Formula; Space group; System; Functional; Magnetic moment [μB per atom]
IrCo2Ag; #166; -; r2SCAN meta-GGA; 0.96
HfTaCrN3; #12; -; r2SCAN meta-GGA; 0.42
Ni3W; #221; -; r2SCAN meta-GGA; 0.49
Fe3Ir; #166; (0001) surface plane, film 4.3 angstroms in thickness; r2SCAN meta-GGA; 2.54
Sc5Cu4Al; -; (101) film, about 13 Å thick ({510} on the underlying cubic axes), with Pd for the outermost Cu; HSE06 hybrid DFT; 0.07
CePt3B; #221; -; DFT (PBEsol); 0.09
NdTe2; #129; -; optPBE-vdW; 1.07
CoCrAs2; #31; (010) surface plane, film 10.7 angstroms in thickness; DFT (PBEsol); 0.66